Calculated properties

| compound | case | method | remark | result |
|---|---|---|---|---|
| Cl_O in a-InGaZnO4 (cooling rate 270 K/ps) | at an O site originally bonded to Ga at 1.84 Å, Zn at 2.05 Å, In at 2.14 Å, Zn at 2.18 Å, Fermi level at the conduction band minimum, against ½Cl2 and ½O2 | DFT-r2SCAN | a learned potential made the glass; not checked against measurements; one site in one model | defect formation energy, q = +1 2.31 eV |
| hydroxylated α-cristobalite SiO2(101) (single silanols, 4.9 OH/nm²) | surface O atom (bonded to 2 Si; 1.3 Å below the surface's top heavy atom; one of 4 alike) | r²SCAN ΔSCF on r²SCAN+rVV10 geometries | its lab check passed, but had no case like this | vacuum-referenced O 1s core-level binding energy calibrated against one experimental peak 538.13 eV; O 1s core-level shift with respect to the substrate line 0.16 eV; initial-state O 1s chemical shift referenced to the substrate signal 0.02 eV; final-state (screening) contribution to the O 1s binding energy shift from the substrate line 0.14 eV |